| Formula | Space group | Case | Functional | ∫(ρ↑ − ρ↓) dV over the atom's Voronoi cell [electrons] |
|---|---|---|---|---|
| monoclinic HfO2 | P21/c | La on Hf's site next to Zr on Hf's site, charge 0, spin 1/2, about C1 symmetry, nucleus: La with 7 O at 2.24 to 2.44 Å, part of the defect, 2.36 Å from the atom with the most spin | DD-PBE0 on HSE06 geometries | 0.024 |